Compound	Symmetry	Case	Method	Remark	Result
4H-SiC	-	vacancy-assisted diffusion of substitutional Sn on Si sites, path: the lowest for long-range travel within one plane, charge -2	r2SCAN	a rival form or path lies close; the supercell may bias an open shell's anisotropy; not checked against measurements	migration energy Em at ΔV/V0 = -1.5% (hydrostatic) 2.967 eV; migration energy Em at ΔV/V0 = +1.5% (hydrostatic) 3.017 eV; migration energy at -2% biaxial strain in the (001) plane 2.952 eV; migration energy at +2% biaxial strain in the (001) plane 3.042 eV; activation energy for migration in the most favorable orientation, uniaxially stressed along [100] to -1% strain 2.816 eV; activation energy for migration in the most favorable orientation, uniaxially stressed along [100] to +1% strain 2.915 eV
monoclinic HfO2	P21/c	As migration by the interstitial mechanism, path: the lowest for long-range travel along one line, charge +3	r2SCAN	not checked against measurements	migration energy Em at ΔV/V0 = -1.5% (hydrostatic) 3.397 eV; migration energy Em at ΔV/V0 = +1.5% (hydrostatic) 3.242 eV; migration energy at -2% biaxial strain in the (001) plane 3.357 eV; migration energy at +2% biaxial strain in the (001) plane 3.181 eV; migration energy at -1% strain under uniaxial stress along [100] 3.326 eV; migration energy at +1% strain under uniaxial stress along [100] 3.314 eV